Simulation summary

r2SCAN+rVV10 run on P42/mnm MgF2(101) on Pnma GeS(100) finished: separation work = 0.283 J m⁻², shortest distance across the interface = 2.89 Å, interfacial dipole shift = 0.0848 eV